Simulation summary

## monoclinic Ga₃PAs₂ [C2/m], C2/m ordering, 56% unlike pairs
PBEsol results
N(E) within ~0.4 eV of E_F: 0.467 states/eV per atom